## α-cristobalite SiO2(101) at a hydroxyl coverage of 4.9 nm⁻² (one OH per silanol Si), reaction O-SiH3* + glycol → O-SiH2(OCH2CH2OH)* + H2 (co-reactant's ligand exchange; following O-H* + SiH3(NiPr2) → O-SiH3* + HNiPr2; the grafted Si is bonded to one O of the surface), lateral cell size 1.63 nm²
r2SCAN+rVV10 results
TS bond length of the new Si-O bond: 1.78 angstrom
TS bond length of the new H-O bond: 1.25 angstrom
H–H separation in the transition state (bond formed in the reaction): 1.10 angstrom
interatomic O-H distance at the TS for the shorter of two bonds that break: 1.14 angstrom
interatomic O-H distance at the TS for the longer of two bonds that break: 1.15 angstrom
TS bond length of the scissile Si-H bond: 1.77 angstrom